Bi4 Mg1 Rh2 [R$\bar{3}$m, No. 166], silver incorporated on the magnesium sublattice, 1/4 substitution | MS-B86bl | density of electronic states g(E) within roughly 0.4 eV on either side of the Fermi level 0.547 states/eV per atom
Ca2 Nb2 O7 [C2/m, No. 12] | vdW-DF3-opt1 (remark: doubtful) | directionally averaged hole effective mass (harmonic mean) 1.833 mₑ
Co3 Cu3 Pt1 [R3m, No. 160], (11$\bar{2}$0) facet, thickness t = 5.1 Å | r²SCAN (remark: doubtful) | degree of spin polarisation around E$_F$ -30.61 %
Hf13 Re2 Te10 [C2/m, No. 12], intermediate pair | LDA (remark: doubtful: it includes the strain energy of another functional's geometry) | pair interaction energy E$_{int}$ (negative values indicate attraction) 0.400 eV
ordered Hf$_{0.5}$Zr$_{0.5}$S$_{0.5}$Se$_{1.5}$ [Cm, No. 8] | rVV10 | average volume per atom 25 Å^3/atom
Ca1 Zn1 [Cmcm, No. 63], neutral zinc-site vacancy, Ca-rich environment, 24 atoms per supercell | LDA (remark: doubtful: it includes the strain energy of another functional's geometry) | E$_{form}$ 0.4 eV
Ag3 Al1 [C2/m, No. 12], (100) facet, thickness t = 4.0 Å | LDA (remark: doubtful: it includes the strain energy of another functional's geometry) | γ$_{surf}$ 1.3 J m-2
Hf1 Mn5 O6 [P$\bar{6}$, No. 174] | r²SCAN (remark: not the ground state) | average volume per atom 12 Å^3/atom